Simulation summary

## Hf3Nb2Ge3 (P6_3/mcm, #193)
DFT-r2SCAN results
ε2^inter(0.5 eV): 50
ε2^inter(0.75 eV): 34
ε2^inter(1 eV): 23
ε2^inter(1.25 eV): 24
ε2^inter(1.5 eV): 25
ε2^inter(2 eV): 24